Simulation summary

DD-PBE0 on HSE06 geometries predicts that Ir on In's site in bixbyite In2O3 (Ia-3) (charge +2, spin 1, on the In site with 6 O at a mean 2.18 Å, about Ci symmetry, nucleus: In with 6 O at 2.10 to 2.41 Å, 3.39 Å from the atom with the most spin, mean of 2 alike) has a quadrupole coupling eQVzz/h of ¹¹⁵In of 226 MHz and a net spin on the atom (in its Voronoi cell) of 0.010 electrons.